Computed values

1. LiBa3Pd6Ag2 (#166), NM calculation: r²SCAN average volume per atom 21 Å^3/atom
2. Pt5Ga (#193): r²SCAN formation enthalpy -0.2 eV atom⁻¹